[r²SCAN] Hf-In-Sn compound Hf4InSn [Cmmm] (remark: elastically unstable): volumetric mass density = 12.1 g cm⁻³
[r²SCAN] Hf4GeSb7 [Pm]: K0 = 96 GPa